Calculated properties

Within r²SCAN, an O vacancy near the interface of amorphous Al2O3 on amorphous SiO2 (3.2 Å into the amorphous Al2O3 from interface 2, at a site bonded to 3 Al) (remark: one site in one model; a metastable level in HSE06; not converged with the cell's size; the same calculation in HSE06 missed its lab check) is found to have a Fermi level above the amorphous Al₂O₃ VBM at which charge states +1 and 0 have equal formation energy of 2.45 eV.
Within HSE06+D3(BJ), a V_O defect in the vicinity of the interface between a-Al₂O₃ and the (001) surface of SnO (1.5 Å deep in the a-Al₂O₃ layer measured from interface 2, bonded to 3 Al) (remark: one site in one model; one charge is only metastable; a lower structure may be missing; this method missed its lab check) is found to have a Fermi level above the amorphous Al₂O₃ VBM at which charge states +2 and 0 have equal formation energy of 3.00 eV and a (+2/0) charge transition level below the CBM of amorphous Al₂O₃ of 2.44 eV.
near-interfacial arsenic vacancy in the Al₂O₃/In₀.₅Ga₀.₅As(110) system (interface 2 (Al₂O₃ at the lower (110) face of In₀.₅Ga₀.₅As), 9.1 Å into In₀.₅Ga₀.₅As, bonded to 2 Ga + 2 In) was studied in HSE06 (remark: one site in one model; one charge is only metastable; this method missed its lab check), where its Fermi level above the amorphous Al₂O₃ VBM at which charge states -1 and -2 have equal formation energy equals 4.57 eV and its (-1/-2) charge transition level below the CBM of amorphous Al₂O₃ equals 0.87 eV.
interstitial oxygen near the interface between Al₂O₃ and Ge(001) (0.5 Å into the Ge from interface 2, the lower (001) face of Ge against Al2O3, bonded to 3 Ge at charge 0, bonded to 1 Al + 2 Ge at charge -2) was studied in HSE06 (remark: one site in one model; one charge is only metastable; includes a wider rearrangement of the stack; the defect moves or rebonds away from this site; not converged with the cell's size; its depth differs with its charge; this method missed its lab check), where its Fermi level above the amorphous Al₂O₃ VBM at which charge states -1 and -2 have equal formation energy equals 3.08 eV and its (-1/-2) charge transition level below the CBM of amorphous Al₂O₃ equals 2.36 eV.
interstitial H near the interface of amorphous Al2O3 on monolayer MoS2 (5.7 Å into the amorphous Al2O3 from interface 2, bonded to 1 O at charge +1, bonded to 2 Al at charge -1) was studied in HSE06+D3(BJ) (remark: one site in one model; one charge is only metastable; its depth differs with its charge; this method missed its lab check), where its Fermi level above the amorphous Al₂O₃ VBM at which charge states +1 and -1 have equal formation energy equals 3.31 eV and its (+1/-1) charge transition level below the CBM of amorphous Al₂O₃ equals 2.13 eV.
Within HSE06, a C vacancy near the interface of Al₂O₃ on the (0001) face of 4H-SiC (Al₂O₃ on C-face 4H-SiC(0001̄), interface 2, 5.9 Å deep in the 4H-SiC, site with 4 Si neighbours) (remark: one site in one model; a metastable level; this method missed its lab check) is found to have a Fermi level above the amorphous Al₂O₃ VBM at which charge states -1 and -2 have equal formation energy of 5.35 eV and a (-1/-2) charge transition level below the CBM of amorphous Al₂O₃ of 0.08 eV.